DFT results

Calculations on H-saturated Ge(110) (one H bonded to each top Ge atom) after 0.7 HCl per nm² have been adsorbed (1.36 nm² cell) with r2SCAN+rVV10 (remark: a rebuilt layer, which a real surface needn't reach) yield a mean net atomic charge (Bader) of added Cl with 1 Ge neighbors of -0.58 e and an average Cl–Ge bond length of added Cl bonded to 1 Ge of 2.208 Å.